Simulation summary

## ordered Sc2Te2.5S0.5 (C2/m, #12)
r2SCAN+rVV10 results
u_rms(Sc) along a at 298 K: 0.100 Å
rms vibrational amplitude of Sc in the b direction at 298 K: 0.102 Å
r.m.s. amplitude of thermal vibration of Sc along the c-axis at T = 298 K: 0.107 Å
u_rms(Te) along a at 298 K: 0.105 Å
rms vibrational amplitude of Te in the b direction at 298 K: 0.099 Å
r.m.s. amplitude of thermal vibration of Te along the c-axis at T = 298 K: 0.098 Å

## Ca3As4 (Fdd2, #43)
r2SCAN+rVV10 results
u_rms(Ca) along a at 298 K: 0.105 Å
rms vibrational amplitude of Ca in the b direction at 298 K: 0.099 Å
r.m.s. amplitude of thermal vibration of Ca along the c-axis at T = 298 K: 0.104 Å
u_rms(As) along a at 298 K: 0.106 Å
rms vibrational amplitude of As in the b direction at 298 K: 0.097 Å
r.m.s. amplitude of thermal vibration of As along the c-axis at T = 298 K: 0.097 Å

## BaSeF (C2/m)
r2SCAN+rVV10 results
u_rms(Ba) along a at 298 K: 0.098 Å
rms vibrational amplitude of Ba in the b direction at 298 K: 0.098 Å
r.m.s. amplitude of thermal vibration of Ba along the c-axis at T = 298 K: 0.118 Å
u_rms(Se) along a at 298 K: 0.112 Å
rms vibrational amplitude of Se in the b direction at 298 K: 0.124 Å
r.m.s. amplitude of thermal vibration of Se along the c-axis at T = 298 K: 0.124 Å

## GaSbO4 (Cmmm, #65)
r2SCAN meta-GGA results
u_rms(Ga) along a at 298 K: 0.061 Å
rms vibrational amplitude of Ga in the b direction at 298 K: 0.065 Å
r.m.s. amplitude of thermal vibration of Ga along the c-axis at T = 298 K: 0.053 Å
u_rms(Sb) along a at 298 K: 0.048 Å
rms vibrational amplitude of Sb in the b direction at 298 K: 0.059 Å
r.m.s. amplitude of thermal vibration of Sb along the c-axis at T = 298 K: 0.043 Å

## Mg4B2S6O25 (P-3)
r2SCAN meta-GGA results
r.m.s. amplitude of thermal vibration of Mg along the c-axis at T = 298 K: 0.077 Å
root-mean-square displacement of magnesium perpendicular to the c axis at 298 K: 0.084 Å
r.m.s. amplitude of thermal vibration of B along the c-axis at T = 298 K: 0.074 Å
root-mean-square displacement of boron perpendicular to the c axis at 298 K: 0.075 Å
r.m.s. amplitude of thermal vibration of S along the c-axis at T = 298 K: 0.081 Å
root-mean-square displacement of sulfur perpendicular to the c axis at 298 K: 0.067 Å

## NiRhF6 (R-3)
r2SCAN+U results
r.m.s. amplitude of thermal vibration of Ni along the c-axis at T = 298 K: 0.080 Å
root-mean-square displacement of nickel perpendicular to the c axis at 298 K: 0.084 Å
r.m.s. amplitude of thermal vibration of Rh along the c-axis at T = 298 K: 0.071 Å
root-mean-square displacement of rhodium perpendicular to the c axis at 298 K: 0.076 Å
r.m.s. amplitude of thermal vibration of F along the c-axis at T = 298 K: 0.109 Å
root-mean-square displacement of fluorine perpendicular to the c axis at 298 K: 0.104 Å

## BaMo(BO3)2 (P-1, #2)
r2SCAN+U results
u_rms(Ba) along a at 298 K: 0.100 Å
rms vibrational amplitude of Ba in the b direction at 298 K: 0.104 Å
r.m.s. amplitude of thermal vibration of Ba along the c-axis at T = 298 K: 0.099 Å
u_rms(Mo) along a at 298 K: 0.063 Å
rms vibrational amplitude of Mo in the b direction at 298 K: 0.063 Å
r.m.s. amplitude of thermal vibration of Mo along the c-axis at T = 298 K: 0.088 Å

## MgZnGeO4 (P4_122, #91)
r2SCAN meta-GGA results
r.m.s. amplitude of thermal vibration of Mg along the c-axis at T = 298 K: 0.069 Å
root-mean-square displacement of magnesium perpendicular to the c axis at 298 K: 0.068 Å
r.m.s. amplitude of thermal vibration of Zn along the c-axis at T = 298 K: 0.071 Å
root-mean-square displacement of zinc perpendicular to the c axis at 298 K: 0.069 Å
r.m.s. amplitude of thermal vibration of Ge along the c-axis at T = 298 K: 0.056 Å
root-mean-square displacement of germanium perpendicular to the c axis at 298 K: 0.055 Å

## MgAlON (Pca21)
r2SCAN meta-GGA results
u_rms(Mg) along a at 298 K: 0.069 Å
rms vibrational amplitude of Mg in the b direction at 298 K: 0.068 Å
r.m.s. amplitude of thermal vibration of Mg along the c-axis at T = 298 K: 0.075 Å
u_rms(Al) along a at 298 K: 0.058 Å
rms vibrational amplitude of Al in the b direction at 298 K: 0.060 Å
r.m.s. amplitude of thermal vibration of Al along the c-axis at T = 298 K: 0.060 Å

## Ca2MgMoO6 (P21/c)
r2SCAN meta-GGA results
u_rms(Mo) along a at 298 K: 0.059 Å
rms vibrational amplitude of Mo in the b direction at 298 K: 0.058 Å
r.m.s. amplitude of thermal vibration of Mo along the c-axis at T = 298 K: 0.057 Å
u_rms(O) along a at 298 K: 0.081 Å
rms vibrational amplitude of O in the b direction at 298 K: 0.080 Å
r.m.s. amplitude of thermal vibration of O along the c-axis at T = 298 K: 0.081 Å

## KNH2SO3 (Pbcm, #57)
r2SCAN meta-GGA results
u_rms(O) along a at 298 K: 0.169 Å
rms vibrational amplitude of O in the b direction at 298 K: 0.157 Å
r.m.s. amplitude of thermal vibration of O along the c-axis at T = 298 K: 0.151 Å

## NiGa2CrO6 (C2/c, #15)
r2SCAN+U results
u_rms(Cr) along a at 298 K: 0.062 Å
rms vibrational amplitude of Cr in the b direction at 298 K: 0.058 Å
r.m.s. amplitude of thermal vibration of Cr along the c-axis at T = 298 K: 0.055 Å
u_rms(O) along a at 298 K: 0.079 Å
rms vibrational amplitude of O in the b direction at 298 K: 0.074 Å
r.m.s. amplitude of thermal vibration of O along the c-axis at T = 298 K: 0.071 Å

## Tb2SiO4Se (Pbcm, #57)
r2SCAN meta-GGA results
u_rms(O) along a at 298 K: 0.073 Å
rms vibrational amplitude of O in the b direction at 298 K: 0.075 Å
r.m.s. amplitude of thermal vibration of O along the c-axis at T = 298 K: 0.076 Å
u_rms(Se) along a at 298 K: 0.084 Å
rms vibrational amplitude of Se in the b direction at 298 K: 0.093 Å
r.m.s. amplitude of thermal vibration of Se along the c-axis at T = 298 K: 0.082 Å

## La2CuRhO6 (R-3, #148)
r2SCAN meta-GGA results
r.m.s. amplitude of thermal vibration of La along the c-axis at T = 298 K: 0.083 Å
root-mean-square displacement of lanthanum perpendicular to the c axis at 298 K: 0.076 Å
r.m.s. amplitude of thermal vibration of Cu along the c-axis at T = 298 K: 0.065 Å
root-mean-square displacement of copper perpendicular to the c axis at 298 K: 0.065 Å
r.m.s. amplitude of thermal vibration of Rh along the c-axis at T = 298 K: 0.060 Å
root-mean-square displacement of rhodium perpendicular to the c axis at 298 K: 0.059 Å

## Sr6ScGa(BO3)6 (R-3)
r2SCAN meta-GGA results
r.m.s. amplitude of thermal vibration of Sr along the c-axis at T = 298 K: 0.080 Å
root-mean-square displacement of strontium perpendicular to the c axis at 298 K: 0.081 Å
r.m.s. amplitude of thermal vibration of Sc along the c-axis at T = 298 K: 0.065 Å
root-mean-square displacement of scandium perpendicular to the c axis at 298 K: 0.070 Å
r.m.s. amplitude of thermal vibration of Ga along the c-axis at T = 298 K: 0.064 Å
root-mean-square displacement of gallium perpendicular to the c axis at 298 K: 0.068 Å

## Ca2MgWO6 (P21/c)
r2SCAN meta-GGA results
u_rms(Ca) along a at 298 K: 0.083 Å
rms vibrational amplitude of Ca in the b direction at 298 K: 0.081 Å
r.m.s. amplitude of thermal vibration of Ca along the c-axis at T = 298 K: 0.085 Å
u_rms(Mg) along a at 298 K: 0.070 Å
rms vibrational amplitude of Mg in the b direction at 298 K: 0.069 Å
r.m.s. amplitude of thermal vibration of Mg along the c-axis at T = 298 K: 0.067 Å

## Zr2Pt2AlSb (I-42d, #122)
r2SCAN meta-GGA results
r.m.s. amplitude of thermal vibration of Zr along the c-axis at T = 298 K: 0.062 Å
root-mean-square displacement of zirconium perpendicular to the c axis at 298 K: 0.063 Å
r.m.s. amplitude of thermal vibration of Pt along the c-axis at T = 298 K: 0.065 Å
root-mean-square displacement of platinum perpendicular to the c axis at 298 K: 0.065 Å
r.m.s. amplitude of thermal vibration of Al along the c-axis at T = 298 K: 0.074 Å
root-mean-square displacement of aluminum perpendicular to the c axis at 298 K: 0.075 Å

## eta-Mn3N2 (I4/mmm)
r2SCAN meta-GGA results
r.m.s. amplitude of thermal vibration of Mn along the c-axis at T = 298 K: 0.066 Å
root-mean-square displacement of manganese perpendicular to the c axis at 298 K: 0.071 Å
r.m.s. amplitude of thermal vibration of N along the c-axis at T = 298 K: 0.064 Å
root-mean-square displacement of nitrogen perpendicular to the c axis at 298 K: 0.073 Å

## Cr2TeO6 (P42/mnm)
r2SCAN+U results
r.m.s. amplitude of thermal vibration of Cr along the c-axis at T = 298 K: 0.048 Å
root-mean-square displacement of chromium perpendicular to the c axis at 298 K: 0.054 Å
r.m.s. amplitude of thermal vibration of Te along the c-axis at T = 298 K: 0.042 Å
root-mean-square displacement of tellurium perpendicular to the c axis at 298 K: 0.047 Å
r.m.s. amplitude of thermal vibration of O along the c-axis at T = 298 K: 0.059 Å
root-mean-square displacement of oxygen perpendicular to the c axis at 298 K: 0.072 Å

## LaSiO3F (P-62c, #190)
r2SCAN meta-GGA results
r.m.s. amplitude of thermal vibration of F along the c-axis at T = 298 K: 0.115 Å
root-mean-square displacement of fluorine perpendicular to the c axis at 298 K: 0.092 Å

## stannite Cu2MgSnSe4
r2SCAN meta-GGA results
r.m.s. amplitude of thermal vibration of Cu along the c-axis at T = 298 K: 0.150 Å
root-mean-square displacement of copper perpendicular to the c axis at 298 K: 0.139 Å
r.m.s. amplitude of thermal vibration of Mg along the c-axis at T = 298 K: 0.131 Å
root-mean-square displacement of magnesium perpendicular to the c axis at 298 K: 0.119 Å
r.m.s. amplitude of thermal vibration of Sn along the c-axis at T = 298 K: 0.103 Å
root-mean-square displacement of tin perpendicular to the c axis at 298 K: 0.104 Å

## ZnFeP2O7 (P-1, #2)
r2SCAN+U results
u_rms(P) along a at 298 K: 0.074 Å
rms vibrational amplitude of P in the b direction at 298 K: 0.066 Å
r.m.s. amplitude of thermal vibration of P along the c-axis at T = 298 K: 0.069 Å
u_rms(O) along a at 298 K: 0.098 Å
rms vibrational amplitude of O in the b direction at 298 K: 0.094 Å
r.m.s. amplitude of thermal vibration of O along the c-axis at T = 298 K: 0.097 Å

## Ag2SnGeS4 (Pmn21)
r2SCAN meta-GGA results
u_rms(Ge) along a at 298 K: 0.098 Å
rms vibrational amplitude of Ge in the b direction at 298 K: 0.119 Å
r.m.s. amplitude of thermal vibration of Ge along the c-axis at T = 298 K: 0.122 Å
u_rms(S) along a at 298 K: 0.121 Å
rms vibrational amplitude of S in the b direction at 298 K: 0.133 Å
r.m.s. amplitude of thermal vibration of S along the c-axis at T = 298 K: 0.141 Å

## SrMg2Au (Cmcm, #63)
r2SCAN meta-GGA results
u_rms(Sr) along a at 298 K: 0.117 Å
rms vibrational amplitude of Sr in the b direction at 298 K: 0.106 Å
r.m.s. amplitude of thermal vibration of Sr along the c-axis at T = 298 K: 0.125 Å
u_rms(Mg) along a at 298 K: 0.114 Å
rms vibrational amplitude of Mg in the b direction at 298 K: 0.133 Å
r.m.s. amplitude of thermal vibration of Mg along the c-axis at T = 298 K: 0.109 Å